1. In2ScSbSe3Te3 [Imm2]: PBEsol average volume per atom 27 Å³/atom
2. 4H-SnS2, free-standing 2D crystal, 1 layer: PET-MAD-S 1.6+D3(BJ) (machine-learned potential) cleavage energy E_cl 0.3 J/m2
3. AlVTe4 [P2/m], free-standing 2D crystal, 2 layers: PBE+D3(BJ) mean distance to the closest neighbouring atom 2.715 Å, separation of the outermost nuclei along the surface normal 10.11 Å, mean spacing of neighbouring layers 6.599 Å
4. MgZnO2 (11-20) surface [P3m1], 6.5 Å film: HSE06@PBE ionisation energy 7.3 eV
5. SrMgSe2 [R-3m], neutral Li interstitial, under -1.5% of biaxial strain in the (0001) plane ({111} on the underlying cubic axes), 28-atom cell, from the pure elements: PBE+D3(BJ) (remark: doubtful: it includes the strain energy of another functional's geometry) E_f 0.7 eV
6. B3PN2 [Cmc21]: HSE06@PBE computed band gap 4.1 eV
7. ZrTiW2N2 (010) surface [Amm2], 3.5 Å film: r²SCAN computed band gap 0.0 eV
8. MgGeAsP [I2_12_12_1]: SevenNet-0 (machine-learned potential) v_t (polycrystal) 2.306 km/s, Debye temperature (elastic) 267.8 K
9. CrMnAlSb [P2_1]: PBEsol (remark: doubtful: it includes the strain energy of another functional's geometry) E_form 0.1 eV atom⁻¹
10. NbW2MoSe8 [Imm2], phosphorus replacing selenium (P(Se)) (site 1 of 4), 12.5% P: PBE+D3(BJ) a 3.317 Å, b 24.75 Å, lattice parameter c 5.731 Å, average bond length at the dopant site (3 nearest neighbors) 2.420 Å, relative change in mean atomic volume -2.228 %
11. CdI2-type FeBr2: r2SCAN+rVV10 N(E) within ~0.4 eV of E_F 0.713 states/eV per atom, spin polarization near the Fermi level -100 %, largest on-site spin moment 3.577 μB; vs experiment: ordered moment = 4.4 μB (hexagonal, for Fe, neutron diffraction)
12. RbC8 (10-10) surface [P6/mmm], 17.2 Å film: PBE N(E) within ~0.2 eV of E_F 0.368 states/eV per atom